First-principles data

r2SCAN+SOC run on Al4InNPAs3 (Cm) finished: calculated energy band gap = 1.10 eV
HSE06 run on CsAuSe3 (C2/c) finished: calculated energy band gap = 1.51 eV